{"formula": "OH-terminated α-cristobalite SiO2(101) with 4.9 single Si-OH groups per nm²", "case": "band of the bend of OH bonded to Si (mixed with the Si-O stretch of OH bonded to Si; motion of the slab's own bonds; one mode per cell) at the reacting site before the step O-H* + Hf(NEtMe)4 → O-Hf(NEtMe)3* + HNEtMe, in-plane cell area of 1.6 nm²", "xc": "DFT (PBEsol)", "remark": "not checked against measurements", "infrared intensity (per cell, field normal to the surface) [km/mol]": 11}
{"formula": "β-Si3N4(10-10) functionalized with NH2 at 4.5/nm² and NH at 4.5/nm²", "case": "band of the twist of NH2 bonded to Hf and Si (mixed with the wag of NH2 bonded to Hf and Si; rock of CH3 bonded to N; one mode per cell) at the reacting site after the step N-H* + Hf(NMe2)4 → N-Hf(NMe2)3* + HNMe2, in-plane cell area of 1.3 nm²", "xc": "rev-vdW-DF2", "remark": "not checked against measurements; the product may have lower forms", "infrared intensity (per cell, field normal to the surface) [km/mol]": 13}
{"formula": "amorphous InGaZnO4 with 6.9 OH per nm²", "case": "band of the N-H stretch of hydrogen-bonded NH bonded to C and Si (one mode per cell) at the reacting site before the step O-H* + O-SiH2(NHtBu)* → (O)2SiH2* + tBuNH2 (earlier: SiH2(NHtBu)2 binds at O-H and loses NHtBu as tBuNH2), 1.2 nm² cell", "xc": "DFT (PBEsol)", "remark": "not checked against measurements; one small patch, and a learned potential made the glass; rough, from few k-points", "infrared intensity (per cell, summed over both in-plane directions) [km/mol]": 39}
{"formula": "Si (001) (2×1 phase, H-capped elsewhere)", "case": "band of the bend of SiH bonded to Cl and two Si (the higher in wavenumber of 2 such; one mode per cell) at the reacting site before the step Cl* + H* → HCl(g) (with both atoms from the first of two neighbouring top atoms that aren't dimerised (SiH-Cl and SiH-H); each site atom also has an outer H), in-plane cell area of 2.4 nm²", "xc": "DFT (PBEsol)", "remark": "not checked against measurements", "infrared intensity (per cell, field normal to the surface) [km/mol]": 14}